OFR2 predicts that VMnPd6 (P4/mmm, No. 123) has a ΔEf of -0.3 eV/atom.
DFT (PBEsol) predicts that ordered SnS0.25Se0.75 (Cmmm, No. 65) has a ΔEf of -0.4 eV/atom.
r2SCAN meta-GGA predicts that Nb2Ni (Fmmm, No. 69) has a ΔEf of -0.1 eV/atom.
HSE06 hybrid DFT predicts that Mg2CdZnTe4 (C2, No. 5) has a ΔEf of -0.8 eV/atom.
PET-MAD-S 1.6+D3(BJ) (machine-learned potential) gives HgAl2Po4 (I-4, No. 82) a ΔEf of -0.2 eV/atom.
DFT-LDA gives MgHg4SeTe4 (R3m, No. 160) (remark: doubtful: it includes the strain energy of another functional's geometry) a ΔEf of -0.3 eV/atom.
DFT (PBEsol) predicts that TaTiNbMo3 (P21/m, No. 11) has a ΔEf of -0.1 eV/atom.
SevenNet-l3i5 (machine-learned potential) gives YSe (F-43m) a ΔEf of -1.3 eV/atom.
SCAN+rVV10 predicts that Sn3GeSi10 (R3m, No. 160) has a ΔEf of 0.1 eV/atom.
AM05 gives V2B (I4/mcm, No. 140) (remark: doubtful: it includes the strain energy of another functional's geometry) a ΔEf of -0.6 eV/atom.
RPA@r²SCAN gives W2GaC (P63/mmc, No. 194) a ΔEf of 0.1 eV/atom.
DFT (PBEsol) gives Pb2SnSiP4 (I-4) a ΔEf of 0.1 eV/atom.
SOGGA11 predicts that MnCo2Zn (R-3m, No. 166) (remark: not the ground state; doubtful: it includes the strain energy of another functional's geometry) has a ΔEf of 0.0 eV/atom.
r2SCAN meta-GGA predicts that CsKCa2Sb2 (P4mm) has a ΔEf of -1.0 eV/atom.
HSE06 hybrid DFT predicts that Co5Ni3Cu2 (Amm2) (remark: doubtful: it includes the strain energy of another functional's geometry) has a ΔEf of 0.0 eV/atom.
DFT (PBEsol) predicts that CdPtF6 (P-31c) has a ΔEf of -1.7 eV/atom.
vdW-DF-cx predicts that Ti2ZrCo3 (P4/mmm, No. 123) (remark: doubtful: it includes the strain energy of another functional's geometry) has a ΔEf of -0.4 eV/atom.
r²SCAN+rVV10 gives Ca2Y4Au4ZnAgIn6 (Imm2, No. 44) (remark: doubtful: it includes the strain energy of another functional's geometry) a ΔEf of -0.7 eV/atom.
MACE-MPA-0 (machine-learned potential) gives Nb4CO2N (P4/mmm) (remark: doubtful: it relaxed to a cell whose proportions differ from the given one's by over 8%) a ΔEf of -1.2 eV/atom.
HSE06 hybrid DFT predicts that Ba2CaMgCd2Bi2As2 (Cm, No. 8) has a ΔEf of -0.8 eV/atom.
r²SCAN+SOC gives ZnTa4In5 (P4/mmm) a ΔEf of 0.2 eV/atom.
r2SCAN meta-GGA predicts that LiLa2AuO2S2 (P-4m2) has a ΔEf of -2.5 eV/atom.
r²SCAN+D3(BJ) predicts that In4TeSe2S (P3m1) has a ΔEf of -0.6 eV/atom.
RPA@r²SCAN predicts that RbLiCdSe2 (I-4m2, No. 119) (remark: doubtful: it includes the strain energy of another functional's geometry) has a ΔEf of -1.2 eV/atom.